DFT results

| compound | symmetry | method | cell volume per atom [A^3/atom] |
|---|---|---|---|
| Sr3Mg7Zn4 | C2/m | DFT-r2SCAN | 25.1 |